First-principles data

[WC] LaBiO2Te(100) surface [I4mm, No. 107], film thickness 8.1 Å: electron affinity = 2.51 eV
[HSE06] BaTa2O6 (barium metatantalate) [C2/m, No. 12], (110) face, film thickness 14.3 Å: calculated band gap = 5.78 eV [expt.: bulk BaTa2O6 (orthorhombic): band gap = 4.1 eV]
[r²SCAN] Ti5Se4 [I4/m, No. 87], ruthenium on the titanium site (RuTi) (7-fold site), 1 out of 15: ΔE_sub = 1.53 eV
[optPBE-vdW] FeCo8 [I4/mmm]: magnetization M = 1.70 μB/atom
[HSE06] Au3Sn2Bi [P21/m], (010) surface, 4.2 Å film (remark: doubtful: it includes the strain energy of another functional's geometry): specific surface energy = 0.38 J/m^2
[HSE06] BaTeSe2 [C2/c], (001) surface, 3.6 Å film: calculated smallest valence-to-conduction band gap at the same k-point = 1.983 eV
[PBEsol] Ti3Co2Cu [P-3m1, No. 164]: average volume per atom = 13.1 Å3/atom
[HSE06] ZrIrP(100) surface [Pnma, No. 62], film thickness 13.0 Å (remark: doubtful: it includes the strain energy of another functional's geometry): specific surface energy = 2.61 J/m^2